HSE predicts that Al$_{9}$Sb$_{7}$Te$_{3}$ (space group Imm2) has a calculated minimum vertical gap between the valence and conduction bands of 0.36 eV.